Simulation summary

Formula  Symmetry  Case  Method  Result
quartz (silica)  P3_221, no. 154  O_i-P_Si associate, charge 0, spin 1/2, about C2 symmetry, nucleus: Si with 4 O at 1.61 to 1.62 Å, 3.2 Å from the atom with the most spin, mean of 2 alike  HSE06 hybrid DFT  net spin within the atom's Voronoi cell -0.001 electrons; PAW-sphere s spin population of the atom -0.001 electrons; atomic p spin population ρ_p (PAW sphere) -0.001 electrons; d-orbital spin population in the atom's PAW sphere 0.001 electrons
β-silicon nitride  P6_3/m, no. 176  point defect O_i, charge +1, spin 1/2, about C1 symmetry, nucleus: Si with 4 N at 1.69 to 1.80 Å, 1.8 Å from the atom with the most spin, the higher in isotropic coupling's size of 2 such  PBEsol on HSE06 geometries  net spin within the atom's Voronoi cell -0.002 electrons
silicon-I  -  point defect C_i, charge -1, spin 1/2, about Cs symmetry, nucleus: Si with 4 Si at 2.33 to 2.36 Å, 5.49 Å from the atom with the most spin, mean of 2 alike  PBEsol on HSE06 geometries  net spin within the atom's Voronoi cell 0.008 electrons
cubic gallium phosphide  -  point defect V_Ga, charge -2, spin 1/2, about C3v symmetry, nucleus: Ga with 4 P at 2.36 to 2.37 Å, 4.5 Å from the atom with the most spin, mean of 3 alike  r2SCAN on HSE06 geometries  net spin within the atom's Voronoi cell -0.002 electrons